Q: What does rev-vdW-DF2//r²SCAN+rVV10 give for the reaction Hf(MeCp)2Me2 → C14H19Hf* + H* (by C-H scission; Hf(MeCp)2Me2 = dimethylbis(methylcyclopentadienyl)hafnium) at a full inhibitor layer of butanethiol (bound by BuSH → C4H9S* + ½ H2; 6.1 per nm²) on clean W(110) (1.48 nm² cell) (remark: not checked against measurements; from a constrained structure, not a true saddle; the inhibitors move aside, over an unknown barrier)?
A: The transition-state energy relative to the separated reactants is 6.93 eV, the E_TS − E_IS, with the adsorbed state as initial state (IS) is 7.36 eV and the change in transition-state energy on inhibition, inhibited minus uninhibited, most favourable site on each surface is 8.99 eV.

Q: What does transition-state theory on r²SCAN+rVV10 give for MoCl5 adsorbed on a full inhibitor layer of CF3C2H4SH (bound by CF3C2H4SH → C3H4SF3* + ½ H2; 5.6 per nm²) on clean (100) surface of TiN (1.78 nm² cell, gas at 10 Pa) (remark: not checked against measurements; with estimated vibrations)?
A: The log10 θ_eq of the intact molecule at 400 °C, neglecting reactions is -11.2.

Q: What does r²SCAN+rVV10 give for HfCl4 adsorbed on a full inhibitor layer of benzotriazole (bound by benzotriazole + OH* → C6H4N3* + H2O; 4.2 per nm²), less one molecule per cell, on a-HfO₂ with an OH site density of 6.7 sites/nm² (1.19 nm² cell) (remark: not checked against measurements; it binds more strongly between the inhibitors; one patch of a glass that a learned potential made)?
A: The adsorption energy for molecular (undissociated) adsorption, negative if favorable is -1.13 eV.

Task: estimate the optB88-vdW//r²SCAN+rVV10 result for the reaction O-H* + Ru(tmm)(CO)3 → O-Ru(CO)3(tmm·H)* (Ru(tmm)(CO)3 = tricarbonyl(trimethylenemethane)ruthenium) at a full inhibitor layer of (dimethylamino)dimethyl(3,3,3-trifluoropropyl)silane (bound by SiMe2(C2H4CF3)(NMe2) + H* → SiC5H10F3* + C2H7N; 2.1 per nm²), less one molecule per cell, on a-SiO₂ with an OH site density of 4.1 sites/nm² (1.45 nm² cell) (remark: not checked against measurements; one patch of a glass that a learned potential made; the slab has a lower form).
Answer: transition-state energy relative to the separated reactants 0.39 eV, E_TS − E_IS, with the adsorbed state as initial state (IS) 1.32 eV, change in transition-state energy on inhibition, inhibited minus uninhibited, most favourable site on each surface 0.49 eV and reaction energy before product desorption, relative to the separated reactants -0.89 eV